Calculated properties

Within DFT-r2SCAN, LaPtCuGa2 [P4/nmm] is found to have a magnitude of C_Q(Cu) of 0.339 MHz and a frequency of the uppermost Cu NQR line of 0.169 MHz.